* Ga<sub>0.6875</sub>Al<sub>0.3125</sub>N/GaN heterojunction on a (10−10) GaN substrate: HSE06 with spin–orbit coupling (remark: this method failed a lab check: barrier for holes) hole barrier from the first layer into the second -0.173 eV
* cubic SrTl (110)/wurtzite-derived Zn<sub>2</sub>PN<sub>3</sub> (100) stack, lattice match 2: r2SCAN+rVV10 shortest distance across 2.54 Å, interface dipole -1.09 eV